Relaxed structures from a DFT study of the aqueous cleavage of the Y-O bond of Y(OH)2(H2O)-OSi(OH)3 (a cluster model of a silicate of Y) by HF2⁻; 3 further explicit waters

They can include metastable forms and fragments. Learned potentials proposed many of the starting structures.

The products' complex (2 F, 14 H, 10 O, 1 Si and 1 Y atoms, charge -1, singlet), relaxed in B3LYP-D4 in a continuum of water:
28
pbc="F F F"
O -0.65 2.293 -2.437
Si -0.367 2.512 -0.84
O 1.129 1.999 -0.444
O -0.486 4.146 -0.661
O -1.501 1.797 0.097
Y -0.003 -1.835 0.187
O -1.786 -0.667 -0.453
O 1.311 -0.159 0.965
O -1.045 -1.656 2.4
F 0.821 -1.819 -1.811
F -0.774 -3.83 0.124
O 0.405 0.084 -3.564
O 1.885 -3.111 1.124
O -0.454 0.977 2.615
H -0.253 1.482 -2.854
H 1.227 1.146 0.109
H -0.414 4.504 0.235
H 1.746 -4.003 1.478
H 2.214 -0.306 1.278
H -1.002 -0.689 2.626
H 2.51 -2.681 1.728
H 0.325 0.612 2.105
H 1.267 0.279 -3.963
H 0.583 -0.636 -2.902
H -1.659 0.793 -0.121
H -2.081 -0.73 -1.372
H -1.98 -1.905 2.457
H -0.969 1.403 1.898
